DFT results

Crystal, Symmetry, Method, Remark, Hole conductivity effective mass (directional harmonic mean) [m_e]
monoclinic Au2HfCl2Br4, C2/m, DFT-PBEsol, -, 2.040
monoclinic Pb3S2Se, C2/c, LDA (VWN), doubtful: the gap is so narrow that the bands may be inverted, 0.118